DFT results

compound, method, remark, enthalpy of mixing ΔH_mix with respect to pure Fm3̄m nickel and Fm3̄m palladium [meV atom⁻¹]
L10 NiPd, AM05, doubtful: it includes the strain energy of another functional's geometry, 39.50